Computed values

Crystal & Space group & Method & Result \\
\hline
MnSnGeO6 & P-31c & r²SCAN+U & crystallographic density D$_x$ 6.25 g cm⁻³; energy relative to the most stable decomposition products 15 meV per atom \\
Al$_{20}$Si$_4$P$_{15}$ & Pmma & r2SCAN meta-GGA & crystallographic density D$_x$ 2.29 g cm⁻³; energy relative to the most stable decomposition products 77 meV per atom; cohesive energy of the solid 4.12 eV atom⁻¹; D(E$_F$) 0.13 per eV per atom \\
SrCa$_3$Mg$_4$Si$_4$ & P$\bar{6}$m2 & r2SCAN meta-GGA & crystallographic density D$_x$ 2.35 g cm⁻³; cohesive energy of the solid 3.08 eV atom⁻¹; D(E$_F$) 0.435 per eV per atom \\
Ba$_3$BiN$_4$ & Immm & r2SCAN meta-GGA & crystallographic density D$_x$ 5.54 g cm⁻³; energy relative to the most stable decomposition products 123 meV per atom; cohesive energy of the solid 4.10 eV atom⁻¹; D(E$_F$) 0.53 per eV per atom \\